Calculated properties

Compound	System	Theory	Remark	Result
clean (110) facet of Mo	reaction MoF6 → MoF6* (between the inhibitors) at a full inhibitor layer of butanal (bound by butanal → C4H7O* + ½ H2; 5.9 per nm²), less one molecule per cell,, 1.54 nm² cell	r2SCAN+rVV10	not checked against measurements; other bonds change too	final-state energy with products adsorbed, relative to reactants at infinite separation -3.05 eV
bare TiN(100) surface	reaction [C8H17S]* + MoCl5 → Cl* + [C8H17S]MoCl4 at a full inhibitor layer of 1-octanethiol (bound by OctSH → C8H17S* + ½ H2; 5.6 per nm²), less one molecule per cell,, 1.78 nm² cell	r2SCAN+rVV10	not checked against measurements; the reference layer relaxed to a lower form	ΔE, separated reactants → separated products 0.13 eV
clean (111) facet of Cu	reaction SiH3(NSi2H6) → SiH3* + NSi2H6* at a full inhibitor layer of butanethiol (bound by BuSH → C4H9S* + ½ H2; 6.1 per nm²), less one molecule per cell,, 1.48 nm² cell	rev-vdW-DF2//r2SCAN+rVV10	not checked against measurements; includes a rearrangement of the surface; other bonds change too; the inhibitors move aside, over an unknown barrier	final-state energy with products adsorbed, relative to reactants at infinite separation 1.29 eV
amorphous MoO$_3$ slab with a surface OH density of 4.1 per nm², modeling the native oxide on molybdenum	reaction Ru(PhEt)(Et-chd) → Ru(PhEt)* + Et-chd (Ru(PhEt)(Et-chd) = (1-ethyl-1,4-cyclohexadiene)(ethylbenzene)ruthenium), 1.46 nm² cell	HSE06-D3(BJ)//r2SCAN+rVV10	not checked against measurements; one patch of a glass that a learned potential made	ΔE, separated reactants → separated products -0.83 eV
amorphous SiO$_2$ with 4.1 OH/nm²	reaction Ru(tmm)(CO)3 → Ru(tmm)(CO)2* + CO (Ru(tmm)(CO)3 = tricarbonyl(trimethylenemethane)ruthenium) at a full inhibitor layer of phenol (bound by phenol + OH* → C6H5O* + H2O; 4.1 per nm²), less one molecule per cell,, 1.45 nm² cell	r2SCAN+rVV10	not checked against measurements; a product has no bond to the surface, and might desorb; one patch of a glass that a learned potential made; the slab has a lower form	final-state energy with products adsorbed, relative to reactants at infinite separation 1.56 eV; ΔE, separated reactants → separated products 1.84 eV
bare NiAl(110) surface	reaction HfCp(NMe2)3 → Hf(NMe2)3* + C5H5* (HfCp(NMe2)3 = (cyclopentadienyl)tris(dimethylamido)hafnium), 0.92 nm² cell	r2SCAN+rVV10	not checked against measurements	ΔE$_{rxn}$ (separated reactants → adsorbed products, surface annealed) -1.33 eV
clean (0001) facet of Ru	reaction [C5H14NSi]* + TiBr4 → Br* + [C5H14NSi]TiBr3* at a full inhibitor layer of (dimethylamino)trimethylsilane (bound by SiMe3(NMe2) → SiC5H14N* + ½ H2; 1.9 per nm²), 1.57 nm² cell	optB88-vdW//r2SCAN+rVV10	not checked against measurements	final-state energy with products adsorbed, relative to reactants at infinite separation -0.94 eV
(0001) surface of wurtzite CoO bearing 5.7 bridging OH groups per square nanometre, representing cobalt native oxide	reaction C4H9O3P* + H* → C4H10 + O3P* at a full inhibitor layer of butylphosphonic acid (bound by BuPO3H2 → PC4H10O3* + H*; 2.8 per nm²), 1.40 nm² cell	r2SCAN+rVV10	this method missed its lab check on layers' densities and losses; a product that is written as adsorbed lies loose; other bonds change too	ΔE$_{rxn}$ (adsorbed products) 1.95 eV; reaction energy ΔE, products fully separated 2.42 eV; product desorption energy 0.47 eV
a-Si$_3$N$_4$ with 4.3 NH$_2$/nm² and 4.3 NH/nm²	reaction N-H* + MoO2Cl2 → N-MoO2Cl* + HCl at a full inhibitor layer of octylphosphonic acid (bound by OctPO3H2 + NH2* → PC8H18O3* + NH3; 4.3 per nm²), less one molecule per cell,, 1.16 nm² cell	optB88-vdW//r2SCAN+rVV10	not checked against measurements; its edge-sharing tetrahedra may be unusually reactive; one patch of a glass that a learned potential made; the reference layer relaxed to a lower form; the slab has a lower form	final-state energy with products adsorbed, relative to reactants at infinite separation 0.26 eV
amorphous Al$_2$O$_3$ with adsorbed O-Co(C$_5$H$_5$)* (OH density 7.2 per nm²) from the reaction of cobaltocene (CoCp2) with O-H* that releases cyclopentadiene	reaction Co(C5H5)* + H2 → CoH(C5H5)* + H* (with that H on an atom that held the fragment), 1.11 nm² cell	rev-vdW-DF2//r2SCAN+rVV10	not checked against measurements; its electronic state is in doubt; one patch of a glass that a learned potential made; the precursor's own reaction is doubtful; the product is barely a minimum; the reference surface isn't in its lowest form; the slab has a lower form	final-state energy with products adsorbed, relative to reactants at infinite separation 0.23 eV
amorphous HfO$_2$ with 6.7 OH/nm²	reaction HfCl4 → HfCl3* + Cl* at a full inhibitor layer of benzoic acid (bound by PhCOOH + OH* → C7H5O2* + H2O; 5.0 per nm²), less one molecule per cell,, 1.19 nm² cell	r2SCAN+rVV10	not checked against measurements; one patch of a glass that a learned potential made	final-state energy with products adsorbed, relative to reactants at infinite separation -0.77 eV
(0001) facet of wurtzite-type ZnO bearing 5.6 bridging hydroxyl (OH) groups per square nanometer	reaction HfCp(NMe2)3 → Hf(C5H5)(NMe2)2* + NMe2* (HfCp(NMe2)3 = (cyclopentadienyl)tris(dimethylamido)hafnium), 1.08 nm² cell	optB88-vdW//r2SCAN+rVV10	not checked against measurements; the polar slab has an unscreened field	ΔE$_{rxn}$ (separated reactants → adsorbed products, surface annealed) -2.34 eV
clean (110) facet of W	reaction AlEt3 → C6H14Al* + H* (by C-H scission; AlEt3 = triethylaluminium) at a full inhibitor layer of butanethiol (bound by BuSH → C4H9S* + ½ H2; 6.1 per nm²), less one molecule per cell,, 1.48 nm² cell	rev-vdW-DF2//r2SCAN+rVV10	not checked against measurements; the inhibitors move aside, over an unknown barrier; the reference layer relaxed to a lower form	final-state energy with products adsorbed, relative to reactants at infinite separation -0.23 eV
dimerized Ge(100)-(2×1) surface saturated with one H atom per dimer atom	reaction Ge-H* + SiHCl3 → Ge-Cl* + SiH2Cl2, 1.28 nm² cell	rev-vdW-DF2//r2SCAN+rVV10	not checked against measurements	final-state energy with products adsorbed, relative to reactants at infinite separation -0.15 eV; ΔE, separated reactants → separated products 0.09 eV; product desorption energy 0.23 eV
clean WC(0001) (W-terminated)	reaction MoO2Cl2 → MoO2Cl* + Cl* at a full inhibitor layer of aniline (bound by aniline → C6H6N* + ½ H2; 3.4 per nm²), less one molecule per cell,, 0.88 nm² cell	r2SCAN+rVV10	not checked against measurements; the layer has a lower form	final-state energy with products adsorbed, relative to reactants at infinite separation -5.03 eV
Cl/Si$_{0.5}$Ge$_{0.5}$(100)-(2×1) (two Cl per dimer, one on each atom)	reaction Cl* + Si3H8 → H* + SiH(SiH3)2Cl, 1.22 nm² cell	rev-vdW-DF2//r2SCAN+rVV10	not checked against measurements; one random arrangement of the alloy	final-state energy with products adsorbed, relative to reactants at infinite separation -0.55 eV; ΔE, separated reactants → separated products -0.17 eV; product desorption energy 0.38 eV
clean distorted cubic-phase TaN(100)	reaction Ta(NMe2)5 → Ta(NMe2)4* + NMe2* (Ta(NMe2)5 = pentakis(dimethylamido)tantalum) at a full inhibitor layer of aniline (bound by aniline → C6H6N* + ½ H2; 3.9 per nm²), less one molecule per cell,, 1.54 nm² cell	optB88-vdW//r2SCAN+rVV10	not checked against measurements; a product has no bond to the surface, and might desorb; its electronic state is in doubt; the ideal slab's distortion is peculiar to this cell	final-state energy with products adsorbed, relative to reactants at infinite separation -0.33 eV
disordered RuO$_2$ adlayer on Ru(0001) with surface OH coverage of 3.8 per nm² (model of native RuOx on Ru)	reaction O-H* + Ta(NMe2)5 → O-Ta(NMe2)4* + HNMe2 (Ta(NMe2)5 = pentakis(dimethylamido)tantalum), 1.57 nm² cell	RPBE//r2SCAN+rVV10	not checked against measurements; its electronic state is in doubt; one patch of a glass that a learned potential made	final-state energy with products adsorbed, relative to reactants at infinite separation 0.15 eV; ΔE, separated reactants → separated products -0.20 eV; reaction energy between isolated reactants and isolated products, surface annealed -0.09 eV; product desorption energy -0.35 eV
silicon (100)-(2×1) surface in which every dimer carries one OH group and one hydrogen atom (OH always on the same side of the row)	reaction O-H* + HfCl4 → O-HfCl3* + HCl at a full inhibitor layer of (dimethylamino)trimethylsilane (bound by SiMe3(NMe2) + H* → SiC3H9* + C2H7N; 3.4 per nm²), less one molecule per cell,, 1.18 nm² cell	optB88-vdW//r2SCAN+rVV10	not checked against measurements	ΔE, separated reactants → separated products -0.60 eV
hydroxylated rutile SnO$_2$(110) surface, terminal OH density 4.7 nm⁻² and bridging OH density 4.7 nm⁻²	reaction Ru(tmm)(CO)3 → Ru(tmm)(CO)2* + CO (Ru(tmm)(CO)3 = tricarbonyl(trimethylenemethane)ruthenium), 1.29 nm² cell	optB88-vdW//r2SCAN+rVV10	not checked against measurements; sensitive to the slab's thickness	final-state energy with products adsorbed, relative to reactants at infinite separation 0.42 eV; ΔE, separated reactants → separated products 0.68 eV; product desorption energy 0.26 eV
bare Ta(110)	reaction Ru(EtCp)2 → Ru(EtCp)* + EtCp* (Ru(EtCp)2 = bis(ethylcyclopentadienyl)ruthenium), 1.23 nm² cell	rev-vdW-DF2//r2SCAN+rVV10	not checked against measurements	final-state energy with products adsorbed, relative to reactants at infinite separation -4.65 eV
bare CoSi$_2$(111) slab with a Si-Co-Si top trilayer	reaction MoO2Cl2 → MoO2Cl* + Cl* at a full inhibitor layer of (dimethylamino)trimethylsilane (bound by SiMe3(NMe2) → SiC5H14N* + H*; 2.7 per nm²), less one molecule per cell,, 1.10 nm² cell	r2SCAN+rVV10	not checked against measurements	final-state energy with products adsorbed, relative to reactants at infinite separation -3.38 eV
clean (111) facet of Rh	reaction Hf(NMe2)4 → C8H23HfN4* + H* (by C-H scission; Hf(NMe2)4 = tetrakis(dimethylamido)hafnium), 0.99 nm² cell	RPBE//r2SCAN+rVV10	not checked against measurements; its electronic state is in doubt; r2SCAN+rVV10's magnetism here may be an artefact	final-state energy with products adsorbed, relative to reactants at infinite separation 0.14 eV
Cu2O(100) with 5.6 bridging OH per nm² (a model of copper's native oxide), carrying the product of O-H* + Ru(dmpd)2 → O-Ru(dmpd)* + Hdmpd	reaction Ru(dmpd)* + H2 → RuH* + Hdmpd, 1.43 nm² cell	r2SCAN+rVV10	not checked against measurements; the precursor's own reaction is doubtful; the reference surface relaxed to a lower form	final-state energy with products adsorbed, relative to reactants at infinite separation -0.31 eV; ΔE, separated reactants → separated products 2.29 eV; reaction energy between isolated reactants and isolated products, surface annealed 1.71 eV; product desorption energy 2.60 eV
GaN(0001), with OH on three in four of the top Ga atoms and H2O on the rest	reaction O-H* + HfCl4 → O-HfCl3* + HCl, 1.05 nm² cell	rev-vdW-DF2//r2SCAN+rVV10	not checked against measurements; other bonds change too; the polar slab has an unscreened field; the slab has a lower form	final-state energy with products adsorbed, relative to reactants at infinite separation -1.71 eV; ΔE, separated reactants → separated products -1.39 eV; product desorption energy 0.31 eV